[r2SCAN] Ag2CaSr2 in P4/mbm, tetragonal: field gradient Vzz (Sr) = -2.48 ×10²¹ V/m², field gradient's asymmetry (Sr) = 0.92, quadrupole coupling size (Sr) = 18.3 MHz, highest NQR line (Sr) = 2.83 MHz, field gradient Vzz (Ca) = 0.92 ×10²¹ V/m², field gradient's asymmetry (Ca) = 0.00